Computed values

hydroxyl-covered wurtzite-type ZnO(0001) bearing 5.6 bridge-bonded OH groups per square nanometer, surface Zn atom (bonded to 3 O, and to O of the adsorbate; 1.2 Å below the adsorbate-free surface's top heavy atom) beside the adsorbed product of the step O-Sn(OMe)3* + H2O → O-Sn(OH)(OMe)2* + MeOH (earlier: Sn(OMe)4 monomer binds at O-H and loses OMe as MeOH), 0.92 nm⁻² coverage
functional: PBEsol ΔSCF on r2SCAN+rVV10 geometries
remark: its lab check passed, but had no case like this; the slab has an unscreened polarization field; the slab's own field lowers the top's lines by roughly 0.2 eV against the substrate's; its calibration, in a metal, may not carry over; the product may have lower forms
Zn 2p3/2 core-level binding energy (CLBE, from the surface's pre-adsorption vacuum level, aligned to one measured peak): 1024.31 eV

SiC (P63mc), 6H polytype, in tension along [0001], other stresses relaxed
functional: r²SCAN
remark: not checked against measurements
engineering tensile strain at peak stress: 15 %

O vacancy near the amorphous ZrO₂/amorphous Al₂O₃ interface, 3.2 Å from interface 1 on the amorphous ZrO₂ side, bonded to 3 Zr atoms, E_F at the valence-band top of amorphous ZrO₂, relative to molecular O₂
functional: HISS
remark: one site in one model; a lower structure may be missing; not checked against measurements
E_f (q = +2): -3.91 eV

beryllium-doped GaAlAs₂ (P-4m2) containing 3.4×10²⁰ cm⁻³ of substitutional Be_Ga (3.12% of that sublattice), ordered-alloy model without spin-orbit coupling, periodic arrangement of neutral dopant atoms, undoped bulk r2SCAN cell dimensions
functional: LAK on r2SCAN geometries
remark: the same calculation in HSE06 missed its lab check
Burstein–Moss shift ΔE_BM (undoped host, rigid bands, same hole concentration): 0.153 eV
optical m* (undoped host, RBA, same hole density p): 0.483 m_e
unscreened plasma energy of the undoped host in the rigid-band approximation at the same hole concentration: 0.988 eV

clean (111) surface of silver, Mo atom (in ClMoO2; bonded to 2 O and Cl, and to Ag of the surface) of the adsorbed product of the step MoO2Cl2 → MoO2Cl* + Cl*, 0.87 nm⁻² coverage
functional: r2SCAN ΔSCF on r2SCAN+rVV10 geometries
remark: its lab check passed, but had no case like this; its calibration, in a metal, may not carry over; the product may have lower forms; less sure for a transition metal in a compound
E_B(Mo 3d5/2) (E_F = 0, calibrated to one experimental line): 229.67 eV

clean InN (101̄0), neutral Sb atom on N's site, surface cell area 1.61 nm²
functional: rev-vdW-DF2//r2SCAN+rVV10
remark: r2SCAN+rVV10 missed its lab check
segregation energy, 6th atomic layer → first (top) atomic layer (negative = favourable): -3.52 eV
segregation energy, 6th atomic layer → 2nd atomic layer (negative = favourable): -1.30 eV
ΔE(6→4), negative when favorable: -0.13 eV

gas-phase protolysis MoH2(EtCp)2 + HI → MoH2(EtCp)I + EtCpH, EtCpH: 1-ethylcyclopentadiene
functional: ωB97X-D3(BJ)
length of the reacting Mo–C bond in the first reactant: 2.22 angstrom
Mayer bond order of the reacting Mo-C bond in the first reactant: 2.37
Hirshfeld atomic charge on molybdenum in reactant 1: 0.35 e
d(H–I) of the reacting bond in the second reactant: 1.61 angstrom
H–I Mayer bond order in the second reactant (reacting bond): 0.99

gaseous CH2F2, name: difluoromethane
functional: binary-encounter-Bethe (BEB) theory on G0W0 levels//ωB97X-D3(BJ)
remark: not checked against measurements
electron-impact ionization rate constant (Maxwellian EEDF, T_e = 2 eV): 1.4e-17 m³/s
electron-impact ionization rate constant (Maxwellian EEDF, T_e = 3 eV): 2.3e-16 m³/s
electron-impact ionization rate constant (Maxwellian EEDF, T_e = 5 eV): 2.5e-15 m³/s
electron-impact ionization rate constant (Maxwellian EEDF, T_e = 10 eV): 2e-14 m³/s

gas-phase protolysis Ta((CH3)3CN)(N(CH3)2)3 + (CH3)2NNH2 → Ta(CH3N(CH3)NH)((CH3)3CN)(N(CH3)2)2 + HN(CH3)2
functional: ωB97M-V//ωB97X-D3(BJ)
remark: this method missed its lab check on activation energies
ΔH‡ (298 K, singlet path, vs. separated reactants): 11.7 kJ/mol

ordered Hf₀.₅Zr₀.₅O₂ (Pc), Y–Ti complex (Y_Zr–Ti_Hf), polar orthorhombic phase, Hf and Zr in alternate (001) planes, charge 0, spin 1/2, about C1 symmetry, nucleus: O with 2 Hf at 2.02 to 2.19 Å and 1 Zr at 2.16 Å, 4.96 Å from the atom with the most spin
functional: HSE
remark: a lower, rearranged state exists
p-orbital spin population in the atom's PAW sphere: 0.020 electrons

As vacancy near the heterointerface of In₀.₅Ga₀.₅P grown pseudomorphically on GaAs(001), 2.1 Å inside the GaAs layer from interface no. 1, 4-fold Ga coordination
functional: HSE
remark: one site in one model; this method missed its lab check
defect transition level (+1/-1) above E_V of GaAs: 0.73 eV
E_CBM(GaAs) − ε(+1/-1): 0.52 eV
defect transition level (+1/-1) above E_V of In₀.₅Ga₀.₅P: 1.08 eV
E_CBM(In₀.₅Ga₀.₅P) − ε(+1/-1): 0.68 eV

(0001) face of beta-Si₃N₄ bearing 6.0 NH₂ and 6.0 NH species per square nanometre, C atom (in C9H24N3Zr; bonded to 3 H and C; one of 3 alike) of the adsorbed product of the step N-H* + Zr(NEtMe)4 → N-Zr(NEtMe)3* + HNEtMe, 0.67 nm⁻² coverage
functional: r2SCAN on r2SCAN+rVV10 geometries
remark: the product may have lower forms
Bader effective charge of carbon in the ground state: 0.00 e
Bader charge of C with the core hole (hole charge included): -1.07 e
core-hole-induced increase in the adsorbate's Bader electron count (overestimates CT): 0.11
range of initial-state C 1s core-level shifts among like atoms (max − min): 0.26 eV

gaseous CoMe, name: methylcobalt
functional: G0W0@ωB97X-D3(BJ)//ωB97X-D3(BJ)
remark: not checked against measurements
ionization energy of occupied level 7, counted from the highest, degenerate levels grouped: 10.7 eV
ionization energy of occupied level 8, counted from the highest, degenerate levels grouped: 13.4 eV
ionization energy of occupied level 9, counted from the highest, degenerate levels grouped: 13.5 eV
ionization energy of occupied level 10, counted from the highest, degenerate levels grouped: 21.2 eV

O-vacancy defect near the interface between SiO₂ and Si(001), 0.1 Å into the Si from interface 1, total charge +1, reaction: Si-H-Si → Si-Si + H on a nearby anion
functional: r²SCAN
remark: one path at one site in one model; more than one step, with one saddle converged; not checked against measurements
forward barrier height: 1.39 eV

wurtzite GaN, vacancy–Li complex (V_N–Li_Ga), charge 0, spin 1/2, about Cs symmetry, nucleus: Ga with 4 N at 1.93 to 1.98 Å, 6.21 Å from the atom with the most spin
functional: DD-PBE0 on HSE06 geometries
remark: this charge is never the stable one; rough, as it's sensitive to the k-mesh; the isotropic part lacks core polarization
A_iso(⁶⁹Ga): 18.9 MHz
Ga-69 dipolar hyperfine constant A_dip (A∥ = A_iso + 2A_dip): 1.23 MHz

amorphous oxide of Ga and Zn in the atomic ratio 1:5, O atom (bonded to 2 Ga and 1 Zn; 3.75 Å from the defect) at an O vacancy (charge +2; the missing O was bonded to 1 Ga and 3 Zn; nearest metals Ga at 2.0 Å, Zn at 2.1 Å, Zn at 2.6 Å, Zn at 2.7 Å and Ga at 3.2 Å)
functional: r²SCAN
remark: such values missed their lab check; a learned potential made the glass
C_Q(¹⁷O): 5.21 MHz
quadrupole asymmetry parameter η: 0.48

Si₄O₅N₂ in non-crystalline form, reaction Si-O + HCl → Si-Cl + H-O of one molecule with one Si-O bond, for the bond with the lowest-lying transition state identified
functional: PBE0-D3(BJ) on r2SCAN+rVV10 geometries
remark: barely checked against measurements; a learned potential made the glass; probably about 0.2 eV too low, to judge by coupled cluster on molecules
barrier to reaction from the molecule's energetically most favourable state beside the bond: 0.55 eV

Y₂O₃ in non-crystalline form, reaction Y-O + H2 → Y-H + H-O of one molecule with one Y-O bond, on average for 2 bonds taken as representative
functional: rev-vdW-DF2 on r2SCAN+rVV10 geometries
remark: the same calculation in r2SCAN+rVV10 missed its lab check on reaction energies; a learned potential made the glass; the search is unsure in glasses with a metal; many such bonds gave no path; at some sites the attacked bond doesn't fully break
reaction energy relative to the gas-phase molecule and the pristine glass (negative = exothermic): 1.02 eV

the reaction SiCl4* → SiCl3* + Cl* on Si-terminated NbSi2(10-12) precovered with 3.9 CH3O per nm², 1.53 nm² cell
functional: harmonic transition-state theory on optB88-vdW//rev-vdW-DF2
remark: the same calculation in rev-vdW-DF2 missed its lab check on clean surfaces' barriers; may be too fast, as any rise to the separated fragments isn't counted
log10 of the forward rate constant in s⁻¹ at 200 °C: 7.9
log10 of the forward rate constant in s⁻¹ at 300 °C: 8.7
log10 of the forward rate constant in s⁻¹ at 400 °C: 9.2
log10(reaction probability per collision from the gas) at 300 °C, site blocking by the layer ignored: -2.6

bare W(110) slab, one impact of a neutral 75 eV Ar atom, target at 0 K, bombarded at normal incidence, line of incidence 0.87 Å from W in the surface plane and 0.84 Å from W 2.1 Å beneath it, depth zero at the highest host atom, negative on the vacuum side
functional: r2SCAN molecular dynamics
remark: one trajectory, not a mean
ΔPE at 0.7 fs: -0.03 eV
ΔPE at 4.1 fs: 0.00 eV
ΔPE at 7.5 fs: 0.21 eV
ΔPE at 10.9 fs: 1.29 eV
ΔPE at 14.4 fs: 8.20 eV
ΔPE at 18.4 fs: 37.85 eV

free-standing (111) slab of monoclinic (P21/c) ZrO₂ with 6 cation layers, bare, doped with 2 N for O and 1 O vacancy per 49 Å² cell, dopants in the second cation layer
functional: r2SCAN on r2SCAN+rVV10 geometries
remark: not checked against measurements; includes a lasting rearrangement of the host; includes a move of the O vacancy to the surface
dissolution energy of N from NH₃ with formation of H₂O: 2.802 eV per N
change in the vacuum level difference across the slab relative to the undoped slab (surface closer to the dopants minus surface farther away): -0.68 eV

non-crystalline SiOₓ of composition x = 1.75 (Si₄₀O₇₀ cell), reaction Si-Si + NH3 → Si-NH2 + H-Si of one molecule with one Si-Si bond, at one 2.37 Å bond picked for a low transition state, with the attacked Si bonded to 3 O and 1 Si, and the leaving Si to 3 O and 1 Si at angles of 107°, 110° and 112° to the bond, in the product
functional: r2SCAN+rVV10
remark: the glass is a bond-switching model
d(Si_attacked–Si_leaving): 3.64 angstrom
d(Si–N) between the attacked atom and the N from the molecule: 1.71 angstrom
distance between the attacking molecule's nitrogen and the transferring hydrogen: 2.50 angstrom
distance between the leaving Si and the transferred H: 1.44 angstrom

binding of C₂H₃O₂⁻ to [Pd(C₂H₃O₂)(H₂O)₃]⁺ in water to form [Pd(C₂H₃O₂)₂(H₂O)₂] and H₂O, ligand, in any protonation state: acetate
functional: ωB97M-V/SMD//B3LYP-D4 with no outer waters
remark: this method missed its lab check; the method's mean absolute error on like measurements is 9.3 log units
base-10 logarithm of the binding constant K at 25 °C: 10.4
Δ_rG⦵(25 °C): -59.2 kJ/mol

tetragonal SrTiO₃ (I4/mcm), Ni substitutional on Ti, charge -2, spin 1, about C4h symmetry
functional: r2SCAN on HSE06 geometries
remark: some of the distortion may be the host's own
total net spin on nickel atoms: 1.67 electrons
total net spin on oxygen atoms: 0.27 electrons
total net spin on strontium atoms: -0.01 electrons
total net spin on titanium atoms: 0.06 electrons

amorphous InGaZnO₄ with a low mass density of 4.75 g cm⁻³, O atom (bonded to 2 In and 2 Ga; to 2 In and 1 Ga without the defect; 3.20 Å from the defect) at two interstitial H from a split H2 (charge 0; as one H on metal and a hydroxyl; the metals nearest to either H are In at 1.7 Å, Zn at 2.4 Å, Zn at 2.4 Å, In at 2.8 Å and Zn at 3.4 Å)
functional: r²SCAN
remark: such values missed their lab check; a learned potential made the glass; the structure isn't a minimum in HSE06
C_Q(¹⁷O): 2.93 MHz
quadrupole asymmetry parameter η: 0.88

reaction of H₂SO₄ with Ga(OH)₂(H₂O)–OGa(OH)₂(H₂O) (model compound for Ga₂O₃) that cleaves the Ga–O linkage in aqueous solution, pathway with the new ligand coordinating to the metal first, 3 additional explicit waters, preformed etchant complex at 1 mol/L
functional: LC-ωPBE-D3(BJ)/SMD//B3LYP-D4
remark: this method missed its lab check; the metal has fewer neighbors than in many solids, so may react far more easily than its film; the metal may hold too few waters; ωB97M-V's barriers on metals are below measured ones; forms with a further bridge, which can be much lower, were left out
maximum Gibbs energy rise from the reactants or any minimum to a later transition state at 25 °C: 52.2 kJ/mol
lg(k/s⁻¹) per bond from Eyring theory at 25 °C and c(preassociated etchant) = 1 mol/L: 3.6

MoO₂Br₂* → MoOBr₂* + O* on Mo(321) already carrying 6.3 × 10¹⁴ Br adatoms/cm², 1.11 nm² surface supercell
functional: harmonic transition-state theory on RPBE//rev-vdW-DF2
remark: the layer rearranges into a higher form than its reference, and a lower one may exist; may be too fast, as any rise to the separated fragments isn't counted
log10 of the forward rate constant in s⁻¹ at 200 °C: 5.8
log10 of the forward rate constant in s⁻¹ at 300 °C: 6.9
log10 of the forward rate constant in s⁻¹ at 400 °C: 7.7
log10(reaction probability per collision from the gas) at 300 °C, site blocking by the layer ignored: -4.9

HCOOH* → HCOO* + H* on Cp-precovered Ru(101̄5) (1.8 Cp/nm²), 1.69 nm² surface supercell
functional: harmonic transition-state theory on r2SCAN+rVV10//rev-vdW-DF2
remark: the same calculation in rev-vdW-DF2 missed its lab check on clean surfaces' barriers
log10 of the forward rate constant in s⁻¹ at 200 °C: 11.3
log10 of the forward rate constant in s⁻¹ at 300 °C: 11.8
log10 of the forward rate constant in s⁻¹ at 400 °C: 12.1
log10 k_b (s⁻¹ per site, unit coverages) at 300 °C: -3.5

am-In₂O₃, O atom (bonded to 3 In at 2.08 to 2.23 Å), quenched sample no. 7, free of defects
functional: HSE06 on r2SCAN geometries
remark: such values missed their lab check; a learned potential made the glass
C_Q(¹⁷O): -3.64 MHz

Ir(111), with a quarter layer of O in fcc hollows (2×2), surface Ir atom (bonded to 9 Ir, and to Nb of the adsorbate; 1.3 Å below the adsorbate-free surface's top heavy atom) beside reacted NbCl5 (split into Cl4Nb (on Ir and O) and Cl (on Ir)), coverage 0.98 per nm²
functional: r2SCAN+rVV10
remark: other products may be lower
minimum Ir–Ir bond length: 2.61 angstrom
max. Ir-Ir bond distance: 2.78 angstrom
bond length between surface Ir and adsorbate Nb: 2.61 angstrom

association complex formed by InF₃ and GeH₄ in the gas phase before they exchange ligands to yield InHF₂ and GeH₃F, singlet spin state
functional: PBE0-D3(BJ)//ωB97X-D3(BJ)
remark: not checked against measurements
H_rel (298 K, separated reactants as zero): -32.4 kJ/mol

NbAs (I4₁md), free-standing (112) nanofilm (thickness 0.68 nm), 6 atomic planes, different top and bottom terminations (top: Nb), ordered array of 3.2 F adatoms per nm² on the upper surface
functional: r²SCAN
remark: this method missed its lab check on elements' work functions; magnetic here, unlike the bulk, perhaps spuriously
WF (avg. of top and bottom faces): 4.45 eV